Task: estimate the r²SCAN with half a core hole result for an O atom (neighbours Zn at 1.89 Å (which has 4 O), Zn at 2.01 Å (4 O), In at 2.07 Å (5 O)) in amorphous InGaZnO4 with a low mass density of 4.75 g cm⁻³ (quenched, defect-free, sample ID 7, 1 eV broadening applied, energy calibrant: measured ZnO peak) (remark: not checked against measurements; a learned potential made the glass).
Answer: oxygen K-edge photoabsorption cross section at peak 1 of 2 1.07 Mb and oxygen K-edge photoabsorption cross section at peak 2 of 2 0.69 Mb